DFT results

| Formula | Space group | System | Method | Remark | Result |
|---|---|---|---|---|---|
| ordered NbReS3.5Te0.5 | Pm | uniaxially strained by +1% along [010] | r²SCAN+D3(BJ) | doubtful: two programs disagree under rVV10 | electron effective mass m* 1.84 m_e |
| intermetallic LaPd2Al2 | P4/nmm | - | optB88-vdW | - | calculated energy band gap 0.00 eV |
| intermetallic HfTiCu | P4/nmm | -1.5% equibiaxial strain in (110) | OFR2 | - | electronic density of states near the Fermi level (within about 0.2 eV) 0.574 states/eV per atom |
| cesium indium hydride (Cs2InH5) | P4/mmm | - | DSH | - | calculated energy band gap 3.74 eV |
| MgCo2AsP | Cm | - | GGA-PBEsol | doubtful: it relaxed to a cell whose proportions differ from the given one's by over 8% | electronic density of states near the Fermi level (within about 0.4 eV) 0.547 states/eV per atom; energy relative to the I4mm ordering -7.209 meV per atom |
| Co6NiTa2Si2 | P3m1 | - | MACE-MPA-0 (machine-learned potential) | - | mean atomic volume 12.3 Å3/atom |
| Mg6FeS6O2 | I4/mmm | - | GGA-PBEsol | - | net magnetization 0.13 μB/atom |
| Zr3PO | R-3 | - | GGA-PBEsol | - | E_f -1.60 eV/atom |
| Ba3GeAlSn2 | Imm2 | -4.5% uniaxial strain along [100], other dimensions held | r²SCAN+D3(BJ) | - | electronic density of states near the Fermi level (within about 0.2 eV) 0.483 states/eV per atom; strain energy per atom 17.47 meV per atom; uniaxial stress σ (positive in tension) -3.792 GPa |
| In4TeSeS2 | P1 | - | MACE-MPA-0+D3(BJ) (machine-learned potential) | - | E_f -0.48 eV/atom |
| intermetallic ZrPt4Au4 | I4/mmm | - | PET-OMat-S (machine-learned potential) | - | E_f -0.34 eV/atom |
| Cr4Al11 | P-1 | - | GGA-PBEsol | doubtful: the cell's symmetry or starting geometry may have kept it from a lower structure | electronic density of states near the Fermi level (within about 0.4 eV) 0.573 states/eV per atom; near-E_F spin polarization -14.96 %; maximum local spin moment 1.451 μB |